DFT results

Al8Rh2Ti [Immm], neutral Rh vacancy, 33-atom supercell, elemental reference states
functional: DFT (PBEsol)
formation enthalpy: 3.53 eV

Sb3Se4, neutral Se vacancy (6-fold site) in a sheet, antimony-rich, 28 atoms/cell
functional: PET-OMat-S (machine-learned potential)
formation enthalpy: -0.51 eV

Nb3As2P [Imm2], neutral As-on-P antisite, 36-atom cell, from the pure elements
functional: r2SCAN meta-GGA
formation enthalpy: 0.63 eV

ZnCa2BaSe4 [Cmcm], neutral Zn vacancy, 32-atom supercell, elemental reference states
functional: DFT (PBEsol)
formation enthalpy: 3.04 eV

NaYP2S6 [P-1], neutral S vacancy (site 3 of 6), 40-atom cell, from the pure elements
functional: r2SCAN meta-GGA
formation enthalpy: 1.47 eV

ordered Hg0.375Zn0.625S0.375Se0.625 [P3m1], neutral S vacancy (site 3 of 3), 48-atom supercell, elemental reference states
functional: r2SCAN meta-GGA
formation enthalpy: 1.77 eV

MoHf4C5 [R-3m], neutral C vacancy (site 2 of 3), 30-atom supercell, elemental reference states
functional: r2SCAN+SOC
remark: doubtful: it includes the strain energy of another functional's geometry
formation enthalpy: 1.77 eV

ordered BiSbSe1.5Te1.5 [C2/m], neutral Bi-on-Se antisite (6-fold site), 30-atom supercell, elemental reference states
functional: HSE06+D3(BJ)
remark: doubtful: it includes the strain energy of another functional's geometry
formation enthalpy: 1.70 eV

α-osmium tetraphosphide, neutral interstitial Li atom, phosphorus-rich, 30 atoms/cell
functional: r2SCAN+rVV10
formation enthalpy: 1.28 eV

Mg6RhPt [C2/m], neutral Mg-on-Rh antisite, 32-atom cell, from the pure elements
functional: r2SCAN meta-GGA
remark: doubtful: it includes the strain energy of another functional's geometry
formation enthalpy: 1.25 eV

Ba2Mg2Sb2O [P63/mmc], neutral Ba vacancy (3-fold site), 42-atom cell, from the pure elements
functional: DFT (PBEsol)
formation enthalpy: 4.40 eV

In4N3As [P3m1], neutral N vacancy (site 2 of 3), 32-atom cell, from the pure elements
functional: DFT (PBEsol)
formation enthalpy: 1.25 eV

TiNb2Ru4Al [R-3m], neutral Nb-on-Ti antisite, 32-atom cell, from the pure elements
functional: HSE06 hybrid DFT
remark: doubtful: it includes the strain energy of another functional's geometry
formation enthalpy: 1.42 eV

B3P2As [P3m1], neutral B vacancy (next to 1 As and 3 P), 24-atom supercell, elemental reference states
functional: HSE06 hybrid DFT
remark: doubtful: it includes the strain energy of another functional's geometry
formation enthalpy: 4.01 eV

Al6GaP6As [R3m], neutral Ga-on-Al antisite (site 5 of 6), 42-atom supercell, elemental reference states
functional: DFT-LDA
remark: doubtful: it includes the strain energy of another functional's geometry
formation enthalpy: 0.44 eV

CuPt [I4_1/amd], neutral Pt vacancy, platinum-rich, 32 atoms/cell
functional: HSE06 hybrid DFT
remark: doubtful: it includes the strain energy of another functional's geometry
formation enthalpy: 1.03 eV

TiSi4C5 [Cm], neutral C-on-Si antisite (site 4 of 4), 30-atom cell, from the pure elements
functional: DFT-LDA
remark: doubtful: it includes the strain energy of another functional's geometry
formation enthalpy: 4.06 eV

Cu6AuMn [P-6m2], neutral Cu vacancy (site 1 of 2), 24-atom supercell, elemental reference states
functional: BEEF-vdW
remark: not the ground state; doubtful: it includes the strain energy of another functional's geometry
formation enthalpy: 0.60 eV

AuSr2Sb [P4/mmm], neutral Sr vacancy, 32-atom supercell, elemental reference states
functional: r2SCAN meta-GGA
formation enthalpy: 2.63 eV

ordered BaCu2Sn0.5Ge1.5 [P-4m2], neutral Ba vacancy, 30-atom supercell, elemental reference states
functional: vdW-DF-cx
remark: doubtful: it includes the strain energy of another functional's geometry
formation enthalpy: 4.45 eV

PbSrTeO6 [P312], neutral native Pb interstitial, 27-atom supercell, elemental reference states
functional: AM05
remark: doubtful: it includes the strain energy of another functional's geometry
formation enthalpy: 0.74 eV

Al2In5As4Sb3 [Cm], neutral Sb vacancy (next to 1 Al and 3 In), 28-atom supercell, elemental reference states
functional: vdW-DF2
remark: doubtful: it includes the strain energy of another functional's geometry
formation enthalpy: 0.87 eV

GaCoRuV [P4mm], neutral vanadium-on-Ru antisite, 32-atom supercell, elemental reference states
functional: r2SCAN meta-GGA
remark: doubtful
formation enthalpy: 0.70 eV

ordered Cd0.25Hg0.25Zn0.5Te [Amm2], neutral native Te interstitial, 32-atom supercell, elemental reference states
functional: r2SCAN meta-GGA
formation enthalpy: 2.14 eV